First-principles data

We ran r2SCAN with semicore states on an O atom (bonded to 2 In and 1 Zn at 1.92 to 2.15 Å) in amorphous In-Ga-Zn oxide (In:Ga:Zn = 3:1:2) (defect-free, quenched sample 4) (remark: such values missed their lab check; a learned potential made the glass; the sign means little, as η is near 1) and found that its C_Q(¹⁷O) is -4.83 MHz.